DFT-r2SCAN gives InAs (F-43m) with Sn replacing 3.12% of the In atoms (5.6×10²⁰ cm⁻³) (periodic array of neutral dopants, at the undoped r2SCAN+rVV10 lattice) (remark: the same calculation in HSE06 missed its lab check) a SOC-induced change in the optical effective mass (undoped host, rigid-band approximation, same electron concentration) of 0.0 %.
HISS predicts that a ruthenium-for-zirconium substitution in monoclinic O2Zr (space group P21/c) (net spin 1 μB at charge -3 and 0 μB at charge -4, in a metastable form at charge -4) (remark: one charge is never the lowest (negative U); it has rearranged away from the named sites; the host also self-traps holes; such values missed their lab check) has a vertical emission energy for radiative capture of a hole by the defect in charge state -4 of 4.97 eV.
RPBE//rev-vdW-DF2 predicts that the reaction Mo(CH3NCH2)(N(CH3)2)* → Mo(N(CH3)2)* + CH3NCH2* on Mo(321) has an energy barrier for the surface reaction from the adsorbed initial state of 0.67 eV.
DFT-r2SCAN predicts that interstitial H near the interface of GeO2 on Ge(001) (4.2 Å into the Ge from interface 1, bonded to 2 Ge at charge +1, bonded to 1 Ge at charge -1) (remark: one site in one model; shallow levels aren't counted; its rebonding leaves an atom further out short of a bond) has a thermodynamically stable charge state with the Fermi level at the Ge valence band maximum of 1 e and a most stable charge state for a Fermi level at the Ge conduction-band edge of -1 e.
RPBE//r2SCAN+rVV10 gives the reaction Hf(Me2amd)* + F* + H(Me2amd)(g) → Hf(Me2amd)2* + HF(g) (Me2amd = N,N'-dimethylacetamidinate) at a top Hf atom (originally bonded to 6 F) on HfF4(100) slab (1.52 nm² cell) (remark: not checked against measurements; a state may be metastable) a ligand-uptake reaction energy of 1.81 eV.
HSE06-D3(BJ)//r2SCAN+rVV10 gives the reaction Al* + 3 HCOOH(g) → Al vacancy holding 3 H + Al(HCOO)3(g) at a top Al atom (originally bonded to 3 O) on bare α-Al2O3(0001) (1.37 nm² cell) (remark: r2SCAN+rVV10 missed its lab check on which materials etch) an overall ΔE per removed atom of -1.80 eV.
ωB97M-V//ωB97X-D3(BJ) gives gaseous Zn(CH2tBu)Cl (name: chloro(neopentyl)zinc) (remark: not checked against measurements) an adiabatic ionization potential of 9.26 eV, an adiabatic electron affinity EA_ad of 0.25 eV and a VDE of the anion of 1.25 eV.
HSE06 on r2SCAN+rVV10 geometries gives antipolar orthorhombic ZrO2 (space group Pbca) in which yttrium and cerium substitute for 12.5% and 6.25% of the cations, respectively, and 3.12% of the oxygen sites are left empty to compensate (stress-free, one quasi-random Zr26Y4Ce2O62 cell) (remark: not checked against measurements; the polar phase is strongly distorted; the antipolar phase is strongly distorted) an offset of the highest occupied level from that of the polar Pca2_1 phase, aligned at the anions of -0.04 eV and a ΔE_CBM vs polar Pca21 phase (anion alignment) of 0.05 eV.